Simulation summary

r2SCAN predicts that Zn2Sn2AsP3 (C2, No. 5) has a calculated band-gap energy of 1.00 eV.
r2SCAN gives CaRu2IrB2 (calcium ruthenium iridium boride) (Cmmm, No. 65) a shear elastic modulus of 115 GPa and an E-modulus of 295 GPa.
r2SCAN gives the (11-20) surface of Ti3N2 (R-3c) a surface formation energy of 2.70 J m-2.
r2SCAN predicts that the Sr-Mg-Sn compound SrMg4Sn2 (P42/mnm, No. 136) has a density ρ of 3.81 g/cc, an energy relative to the most stable decomposition products of 17 meV/atom, an E_coh of 2.55 eV/atom and an electronic DOS g(E_F) of 0.38 per eV per atom.
r2SCAN gives the V-W-Al compound V4W3Al (Pmmm, No. 47) (remark: the magnetic order is undecided) a largest atomic magnetic moment of 0.37 μ_B, a saturation magnetic polarisation J_s of 0.00 T, an absolute DOS spin polarization at E_F of 0.00 % and an energetic preference for ferromagnetism over the lowest-lying alternative ordering of -1 meV per magnetic atom.
r2SCAN gives the (2 0 -1) facet of Tl2Mn3S6 (thallium manganese sulfide) (C2/m, No. 12) a surface formation energy of 0.31 J m-2.
r2SCAN gives Hägg carbide (Fe5C2) a cell volume per atom of 9.4 Å³/atom.
r2SCAN+rVV10 gives Cd2ZnTe2Se (Cmc21, No. 36) a density ρ of 5.74 g/cc, an energy relative to the most stable decomposition products of 30 meV/atom and an E_coh of 2.60 eV/atom.
r2SCAN+rVV10 gives Ag2CdSiTeS3 (Cm, No. 8) a net magnetization of 0.00 μ_B/atom.
r2SCAN gives TiS (titanium sulfide) (P-6m2, No. 187) a volume-normalized absorption cross-section of a small spherical particle in water, averaged over λ = 400–700 nm of 14.6 μm² per μm³.
G0W0 from r2SCAN predicts that ScHfSb (scandium hafnium antimonide) (P4/nmm, No. 129) has a hot-electron lifetime at 2 eV (G0W0) of 3.28 fs, a G₀W₀ IMFP for 2 eV electrons of 0.7 nm, a G₀W₀ IMFP for 5 eV electrons of 0.4 nm, a G0W0 hole lifetime at 2 eV of 5.4 fs and a G0W0 hole inelastic mean free path at 2 eV of 1.6 nm.
r2SCAN+rVV10 gives KNa2ErI6 (potassium sodium erbium iodide) (C2, No. 5) (remark: without LO-TO splitting) a maximum zone-center phonon frequency (no LO-TO splitting) of 158 cm^-1.